orthorhombic ordered GaHf<sub>0.5</sub>Zr<sub>0.5</sub>P<sub>2</sub>F [No. 44] | PET-MAD-S 1.6+D3(BJ) (machine-learned potential) | volume per atom 18.7 Å³/atom
BiInS<sub>3</sub>, Sn<sub>In</sub> defect in a sheet, 1 in 7 | PET-OMat-S (machine-learned potential) | ΔE<sub>sub</sub> 0.56 eV
hexagonal TaCrC<sub>2</sub> [No. 187], (11-20) surface, 3.6 Å film | GGA-PBE (remark: doubtful) | work function φ 4.06 eV
trigonal KTlCl<sub>2</sub> [No. 164], (10-10) surface, 3.7 Å film | PBE+D4 | E<sub>vac</sub> − E<sub>VBM</sub> 5.73 eV